## O_i in a-In-Ga-Zn-O (In:Ga:Zn = 4:1:1), charge -1, with O bonded to In at 2.10 Å, In at 2.13 Å
r²SCAN results
remark: a learned potential made the glass
Bader charge of that O: -0.78 e

## clean W(110) surface, reaction Mo(MeCp)(CO)2(NO) → O* + C8H7MoNO2* (Mo(MeCp)(CO)2(NO) = dicarbonyl(methylcyclopentadienyl)(nitrosyl)molybdenum) at a full inhibitor layer of acetylacetone (enol) (bound by Hacac → C5H7O2* + ½ H2; 2.7 per nm²), less one molecule per cell,, 1.48 nm² cell
r2SCAN+rVV10 results
remark: not checked against measurements; from a constrained structure, not a true saddle
transition-state energy (relative to the separated reactants): -6.69 eV

## rutile SnO$_2$, C at the O position (C$_\text{O}$), charge +4, C relaxed off the site, like an interstitial beside a vacancy
r²SCAN results
distance from C to Sn (the nearest Sn among the neighbors of C and of its starting site): 2.73 Å
stretching force constant between C and Sn (the nearest Sn among the neighbors of C and of its starting site): 3.3 eV/Å²
distance from C to Sn (the 2nd nearest Sn among the neighbors of C and of its starting site): 3.63 Å
stretching force constant between C and Sn (the 2nd nearest Sn among the neighbors of C and of its starting site): 2.5 eV/Å²
distance from C to Sn (the 3rd nearest Sn among the neighbors of C and of its starting site): 5.01 Å
stretching force constant between C and Sn (the 3rd nearest Sn among the neighbors of C and of its starting site): 0.2 eV/Å²

## Ni grown pseudomorphically on Co(0001)
PBEsol results
remark: the same calculation in r2SCAN+rVV10 missed its lab check on wetting
energy per atom to add monolayer 1 from the unstrained bulk metal (negative if it wets): -0.12 eV
energy per atom to add monolayer 2 from the unstrained bulk metal: 0.02 eV
energy per atom to add monolayer 3 from the unstrained bulk metal: 0.01 eV
change in surface energy from the first monolayer, against the bulk metal: -0.36 J/m²
binding energy per atom of the first monolayer against free atoms (positive if bound): 5.58 eV
energy per atom to bury the first monolayer under the substrate's top layer: 0.16 eV

## Pca2₁ HfO$_2$ with 6.25% Y on cation sites, compensated by vacancies on 1.56% of O sites, stress-free, one quasi-random Hf30Y2O63 cell, single domain, axis 1 the long one and 3 along the polarization as counted from fluorite
r2SCAN+rVV10 results
clamped-ion piezoelectric constant e33: 0.58 C/m²
internal-strain part of the piezoelectric constant e33: -1.92 C/m²
clamped-ion elastic constant C33: 443 GPa

## wurtzite AlN with Sc on 25% of the cation sites, stress-free, one quasi-random Al36Sc12N48 cell, uniform polarization reversal through the layered hexagonal structure
HSE06 on r2SCAN+rVV10 geometries results
remark: not checked against measurements
switching barrier: 115.3 meV per formula unit

## (2×1) Si(001) with H termination everywhere else, band of the Si-Si stretch of SiH3 bonded to Si (mixed with the motion of the slab's own bonds; 2 modes per cell) at the reacting site after the step Si2H6(g) → SiH3* + SiH3* (at the two atoms of one dimer (bare Si and bare Si)), 2.4 nm² cell
PBEsol results
remark: not checked against measurements; the product may have lower forms; rough, from few k-points
infrared intensity (per cell, summed over both in-plane directions): 1.6 km/mol

## the reaction AlH2(Cp)* → AlH(Cp)* + H* on Al-terminated γ-TiAl(110)
harmonic transition-state theory on rev-vdW-DF2 results
remark: this method missed its lab check on barriers; the saddle has no imaginary mode on a rigid slab; the path may not begin at the reactant's pose
log10 of the backward rate constant in s⁻¹ (300 °C, per site at unit coverages): 8.1
log10 of the reaction probability per collision from the gas (300 °C): 0.0